Calculated properties

Nb3Te4Se2 [C2/m], scheme: MBD-FI, parts: layers by HSE06+MBD-FI (on r2SCAN+rVV10's structures, with its gain from restacking) -> exfoliation energy in HSE06+MBD-FI 25.43 meV/Å²
scandium hafnium silicide (Sc$_{5}$Hf$_{5}$Si$_{6}$) [Amm2] by r²SCAN -> volume 19 Å³ per atom
monoclinic Ag₂HgSnTe₂Se₂ [C2] by HSE06 with spin-orbit coupling where it matters, averaged at 300 K, over all directions -> mean hole mass in HSE06 0.51 mₑ
polarite (Pd$_{2}$PbBi) by r²SCAN -> volume 21 Å³ per atom